First-principles data

Crystal; Symmetry; Case; Theory; Remark; Defect formation energy [eV]
orthorhombic GaLaSe2; Pmn21, no. 31; neutral Vac_{Ga} center, 32-atom cell, chemical potentials of the pure elements; DFT-HSE06; doubtful: it includes the strain energy of another functional's geometry; 1.2